Calculated properties

When the (20-23) surface of Co2Rh (space group P63/mmc) is calculated with r2SCAN, the surface energy is 2.53 J/m2.

We ran r2SCAN on the (331) face of Ti8Fe16AlSi7 (space group Fm-3m) (spin-restricted) and found that its surface energy is 3.31 J/m2.

When the (01-18) face of Al3CrO6 (space group R32) is calculated with r²SCAN+U, the surface energy is 1.83 J/m2.

We ran r2SCAN on the (103) face of MoMnFe (space group P4122) and found that its surface energy is 2.45 J/m2.

When the (100) face of Mn2Cu (space group Fmmm) is calculated with r2SCAN, the surface energy is 1.69 J/m2.

We ran r2SCAN on the (001) face of HfSnSe3 (space group Pnma) and found that its surface energy is 0.08 J/m2.

We ran r2SCAN on the (111) face of KSrTiRuO6 (space group Pmmm) and found that its surface energy is 1.46 J/m2.

We ran r2SCAN on the (103) face of BaMnO2 (space group I-42d) (remark: may be polar) and found that its surface energy is 0.68 J/m2.

When the (111) surface of Tl2Ge2S5 (space group C2/c) is calculated with r2SCAN, the surface energy is 0.16 J/m2.

When the (10-10) surface of Cr2Ru3Al (space group P-3m1) is calculated with PBEsol, the surface energy is 2.89 J/m2.

We ran r2SCAN on the (100) surface of Sc4Co2Pd5Sn4 (space group P-42m) and found that its surface energy is 1.45 J/m2.

We ran r2SCAN on the (20-25) face of Ta3O (space group R-3c) and found that its surface energy is 2.27 J/m2.

When the (1-11) face of HgZn2In4Se9 (space group P1) is calculated with r²SCAN+rVV10 (remark: perhaps lowered by a distortion), the surface energy is 0.59 J/m2.

When the (370) face of ThMn4C4 (space group I4/m) is calculated with r2SCAN, the surface energy is 1.66 J/m2.

We ran r2SCAN on the (10-11) surface of TaNb3Be4B4 (space group P-6m2) and found that its surface energy is 3.71 J/m2.

When the (10-13) face of ordered VCrGa0.5Al0.5 (space group P3m1) is calculated with r2SCAN, the surface energy is 2.16 J/m2.

We ran PBEsol on the (10-10) face of Ru3Rh (space group P63/mmc) and found that its surface energy is 2.82 J/m2.

We ran r2SCAN on the (100) face of Ag2TaSbO6 (space group Imm2) and found that its surface energy is 1.12 J/m2.

When the (201) face of Co3Ga4 (space group P4/mmm) is calculated with r2SCAN, the surface energy is 1.52 J/m2.

We ran r²SCAN+rVV10 on the (10-1) face of GeTeSe (space group P21/m) and found that its surface energy is 0.21 J/m2.

We ran r2SCAN on the (210) face of La7Bi2Br6 (space group Fm-3m) and found that its surface energy is 0.47 J/m2.

When the (101) face of K5SiP3 (space group P21/c) is calculated with r2SCAN, the surface energy is 0.23 J/m2.

We ran r²SCAN+rVV10 on the (100) face of CaPb2SnTe4 (space group P4/mmm) and found that its surface energy is 0.38 J/m2.

When the (11-20) face of CsAu (space group P63/mmc) is calculated with r2SCAN, the surface energy is 0.09 J/m2.